Computed values

transition-state theory on HSE06-D3(BJ)//r2SCAN+rVV10 gives the reaction O-Mg(C5H5)* + N2H4 → O-Mg(NHNH2)* + CpH (co-reactant's ligand exchange; following O-H* + MgCp2 → O-Mg(C5H5)* + CpH; the grafted Mg is bonded to one O and one OH of the surface) on α-cristobalite SiO2(101) with a single-silanol surface concentration of 4.9 × 10¹⁴ cm⁻² (cell area 1.63 nm²) (remark: r2SCAN+rVV10 missed its lab check on barriers; a lower path may exist; the products lie above the transition state) a base-10 logarithm of the forward reaction rate constant (s⁻¹) from the adsorbed complex at 400 °C of 4.8.